Simulation summary

With rev-vdW-DF2, we obtain for Al(CH3CH(CH2)CH3)(iPr-amd) adsorbed on Al-terminated Ni2Al3(10-11) (iPr-amd: N,N'-diisopropylacetamidinate) a longest C-N bond length within the adsorbate of 1.57 Å.